First-principles data

With r2SCAN+rVV10, we obtain for KThCuPo₃(010) (Cmcm) a surface energy per unit area of 0.28 J m-2.
Calculations on β-CsBiS₂(20-1) (P2₁/c) with r2SCAN meta-GGA yield a surface energy per unit area of 0.22 J m-2.
Calculations on copper monoiodide(001) (Pnma) with r2SCAN+rVV10 yield a surface energy per unit area of 0.20 J m-2.
Calculations on NiPt₂Be₃(01-11) (P-3m1) with r2SCAN meta-GGA yield a surface energy per unit area of 2.02 J m-2.
Calculations on ordered W₀.₇₅Mo₀.₂₅O₃(001) (P-1) with r2SCAN+U+rVV10 yield a surface energy per unit area of 0.49 J m-2.
With r2SCAN meta-GGA, we obtain for the (0001) surface of Nb2Cr3Ni7P11S2 (P3m1) a surface energy per unit area of 0.06 J m-2.
Calculations on In₈Ga₁₆PN₂₃(11-1) (Pm) with r2SCAN meta-GGA yield a surface energy per unit area of 1.57 J m-2.
Calculations on the (0001) surface of Na2Th2In2N (P-3m1) with r2SCAN+rVV10 yield a surface energy per unit area of 0.32 J m-2.
Calculations on the (201) surface of Ca2Rh3Ir3B4 (P2/m) with r2SCAN meta-GGA yield a surface energy per unit area of 2.30 J m-2.
Calculations on Sb₂Te₂S(0001) (R-3m) with r2SCAN+rVV10 yield a surface energy per unit area of 0.16 J m-2.
Calculations on Ti₂GeSeS₄(101) (P2₁/m) with r2SCAN meta-GGA yield a surface energy per unit area of 0.08 J m-2.
With r2SCAN meta-GGA, we obtain for Pd₃AuN(100) (Pm-3m) a surface energy per unit area of 1.23 J m-2.
With r2SCAN meta-GGA, we obtain for the (132) surface of Y2Ge2O7 (C2/m) a surface energy per unit area of 1.16 J m-2.
With r2SCAN meta-GGA, we obtain for alpha-aluminium trifluoride(11-20) a surface energy per unit area of 1.13 J m-2.
Calculations on Bi₈In₂RhIrTa₄O₂₈(01-1) (P1) with r2SCAN meta-GGA yield a surface energy per unit area of 0.90 J m-2.
Calculations on In₇AsP₆(01-12) (R3) with r2SCAN+rVV10 yield a surface energy per unit area of 0.95 J m-2.
With r2SCAN meta-GGA, we obtain for Tb₄Zr₂N₅(01-18) (R-3m) a surface energy per unit area of 1.39 J m-2.
With r2SCAN meta-GGA, we obtain for Pd₅Tl₃(110) (Cmcm) a surface energy per unit area of 0.95 J m-2.
With r2SCAN meta-GGA, we obtain for the (001) surface of Hf3GaN (Cmcm) a surface energy per unit area of 2.20 J m-2.
Calculations on NiCu₄C₄(0001) (P-3m1) with r2SCAN meta-GGA yield a surface energy per unit area of 0.05 J m-2.
Calculations on the (21-31) surface of HfTaSi (P-62m) with r2SCAN meta-GGA yield a surface energy per unit area of 2.43 J m-2.
Calculations on Ni₁₁Fe₂O₁₄(2-21) (P-1) with r2SCAN meta-GGA yield a surface energy per unit area of 1.06 J m-2.
With r2SCAN meta-GGA, we obtain for δ′-niobium(III) nitride(20-21) (P6₃/mmc) a surface energy per unit area of 2.47 J m-2.
With r2SCAN meta-GGA, we obtain for Ga₁₆Sn₇GeO₄₀(101) (Pmm2) a surface energy per unit area of 1.05 J m-2.